Simulation summary

SevenNet-0 (machine-learned potential) run on Mg2Ge2As3P (space group C2) finished: Hill-averaged shear modulus G_H = 16.04 GPa, E_VRH = 43.60 GPa, ω_max(Γ) of the simulation cell = 342.4 1/cm, energy relative to the composition-weighted average of MgGeP₂ and MgGeAs₂ in their I-42d forms = -5.540 meV per atom, Poisson's ratio from the Hill-averaged bulk and shear moduli = 0.359, polycrystalline longitudinal sound velocity = 4.399 km/s
PBEsol run on zirconium sulfide ZrS₂ (space group No. 14) finished: ΔE_f = -1.58 eV per atom; vs expt.: ZrS2 (P-3m1): formation enthalpy = -135.3 kcal/mol (298 K)